Computed values

r2SCAN+rVV10 predicts that PdPt$_3$Te$_8$ (space group C2/m) has an interband ε2 (3 eV) of 9.4 and an interband ε2 (5 eV) of 5.6.

r2SCAN gives La3Pt8Ga (space group R3m) an interband ε2 (3 eV) of 17 and an interband ε2 (5 eV) of 9.2.